Computed values

| compound | case | theory | remark | result |
|---|---|---|---|---|
| amorphous HfO2 with 6.7 OH per nm² | band of the O-H stretch of hydrogen-bonded OH bonded to Hf (one mode per cell) at the reacting site before the step O-H* + MoO2Cl2 → O-MoO2Cl* + HCl, 1.2 nm² cell | rev-vdW-DF2 | such values missed their lab check in r2SCAN+rVV10; one small patch, and a learned potential made the glass | vibrational frequency in the harmonic approximation 3514 cm⁻¹ |
| α-cristobalite SiO2(101) with 4.9 single silanols per nm² | band of the O-H stretch of hydrogen-bonded OH bonded to Si (the lower in wavenumber of 2 such; one mode per cell) at the reacting site after the step Ge-O-H* + Hf(NMe2)4 → Ge-O-Hf(NMe2)3* + HNMe2 (earlier: GeCl4 binds at O-H and loses Cl as HCl, then H2O replaces the grafted group's Cl with OH, releasing HCl (three times)), 1.6 nm² cell | r2SCAN+rVV10 | such values missed their lab check in r2SCAN+rVV10; the product may have lower forms | vibrational frequency in the harmonic approximation 3164 cm⁻¹; harmonic wavenumber ν̃ of the deuterated analogue (D instead of H) 2311 cm⁻¹ |
| clean Si(111) surface in its 2×2 reconstruction with adatoms | band of the rock of GeH3 bonded to Si (mixed with the motion of the slab's own bonds; 4 modes per cell) at the reacting site after the step Ge2H6(g) → GeH3* + GeH3* (at an adatom and the nearest rest atom (bare Si and bare Si)), 1.5 nm² cell | r2SCAN+rVV10 | the product may have lower forms | intensity-weighted centroid of the harmonic frequencies 449 cm⁻¹; harmonic wavenumber ν̃ of the deuterated analogue (D instead of H) 346 cm⁻¹ |
| 4H-SiC(0001):OH (1 OH per top Si) | band of the Si-O stretch of OH bonded to Hf and Si (2 modes per cell) at the reacting site after the step O-H* + HfCl4 → O-HfCl3* + HCl, 1.0 nm² cell | r2SCAN+rVV10 | an idealized termination; the product may have lower forms | intensity-weighted centroid of the harmonic frequencies 771 cm⁻¹; harmonic wavenumber ν̃ of the deuterated analogue (D instead of H) 750 cm⁻¹ |